{"formula": "thermal ALD of Ru on Ru(10-15) from Ru(CH2CHCHCH2)(PhEt), then O2", "case": "doses: 10 Pa for 2 s then 100 Pa for 10 s, with 5 s purges, PhEt: ethylbenzene", "xc": "a mean-field microkinetic model on RPBE//rev-vdW-DF2 (worse than guessing on published processes)", "remark": "this model missed its lab check; every site acts as a step edge in the model; the precursor already loosens a ligand as it lands; the model has no sink for the precursor's carbon, so any that stays limits growth; saturation is unsure, as dense layers rebuild the surface; etching; that may be false, as this functional puts deposition too far uphill; etching may be this functional's error", "net areal density of Ru atoms added per cycle at 200 °C [atoms/nm²]": -0.38}